Compound; System; Method; Remark; Core-level Ni 2p3/2 binding-energy shift (relative to the substrate's own line) [eV]
bare NiSi(010), in the setting Pnma, whose b is the shortest axis; "surface Ni atom (bonded to 5 Si, and to Ga of the adsorbate; 0.1 Å below the adsorbate-free surface's top heavy atom) beside reacted GaEt3 (split into C2H5Ga (on Ni) and 2 × C2H5 (on Si)), coverage 0.89 per nm²"; RPBE ΔSCF on r²SCAN+rVV10 geometries; "its lab check passed, but had no case like this; the thin slab distorts; the surface is metastable, as it has a lower form; other products may be lower"; -0.46